DFT results

D019 Ti3In (P63/mmc), (10-10) surface, 5.1 Å film by LDA -> computed band gap E<sub>g</sub> 0.00 eV
Ca<sub>2</sub>SnSe<sub>4</sub> (Pbam) by r2SCAN+SOC -> computed band gap E<sub>g</sub> 0.47 eV